DFT results

| compound | symmetry | system | functional | remark | result |
|---|---|---|---|---|---|
| Fe6GaIn3MnO18Ti | Pnn2 | (100) facet | r²SCAN+U | - | surface energy 1.26 J/m2 |
| CaSeO4 | P-43m | - | r²SCAN | - | volume 14.8 Å³/atom |
| BiH2O5Ru | Cc | - | r²SCAN | - | density 6.70 g/cm³; cohesive energy 4.14 eV/atom |
| B6LiNa5O12 | C2 | (20-1) facet | r²SCAN | - | surface energy 0.35 J/m2 |
| CKN | C2/m | - | r²SCAN | - | calculated band gap 2.76 eV |
| AsCdK4P | P2_1/m | - | r²SCAN | - | bulk modulus 17 GPa |
| pyrite-type P2Pt | - | - | HSE06 | - | calculated band gap 1.74 eV |
| NiO6SbSc2 | I2_12_12_1 | - | r²SCAN+U+rVV10 | - | density 5.07 g/cm³; energy above competing phases 117 meV/atom |
| Cu2RhTiO6 | P-1 | - | r²SCAN | the magnetic order is undecided | largest atomic moment 0.52 μB; magnetisation 0.11 T; size of the spin polarisation at Fermi level 100 %; lead of parallel spins over the best other order 1 meV per magnetic atom |
| CoMn2Pd | Fm-3m | - | r²SCAN | - | bulk modulus 153 GPa |
| GaHfN2 | P2/m | - | r²SCAN | - | formation energy -0.93 eV/atom |
| PdS3Si | Pmma | - | rev-vdW-DF2 | - | density 3.72 g/cm³; energy above competing phases 20 meV/atom |